Calculated properties

## CaSb2O4 (C2/m)
DD-r2SCANH with spin-orbit coupling results
DD-r2SCANH minimum direct gap minus fundamental gap: 0.37 eV

## AlIn₃O₆ (R-3, no. 148)
DD-r2SCANH with spin-orbit coupling results
DD-r2SCANH minimum direct gap minus fundamental gap: 0.14 eV

## MoSBr (F-43m, no. 216)
DD-r2SCANH with spin-orbit coupling results
DD-r2SCANH minimum direct gap minus fundamental gap: 0.02 eV

## CdSiP₂ (I-42d, no. 122)
DD-r2SCANH with spin-orbit coupling results
DD-r2SCANH minimum direct gap minus fundamental gap: 0.00 eV

## NaGe3P3 (Pmc21)
DD-r2SCANH with spin-orbit coupling results
DD-r2SCANH minimum direct gap minus fundamental gap: 0.32 eV

## wurtz-stannite HgAg₂GeS₄
DD-r2SCANH with spin-orbit coupling results
DD-r2SCANH minimum direct gap minus fundamental gap: 0.00 eV

## URb₂O₄ (I4/mmm, no. 139)
DD-r2SCANH with spin-orbit coupling results
DD-r2SCANH minimum direct gap minus fundamental gap: 0.46 eV

## SnCu₄P₁₀ (R3m, no. 160)
DD-r2SCANH with spin-orbit coupling results
DD-r2SCANH minimum direct gap minus fundamental gap: 0.40 eV